Q: What does r²SCAN on HSE06 geometries give for an oxygen divacancy (V_O–V_O) in monoclinic HfO2 (space group P21/c) (q = -3, S = 1/2, 4-fold and 4-fold coordinated O sites with mean Hf–O distances of 2.20 and 2.20 Å, approximate Ci symmetry)?
A: The sum of Hf atomic spin populations is 0.74 electrons and the sum of O atomic spin populations is 0.26 electrons.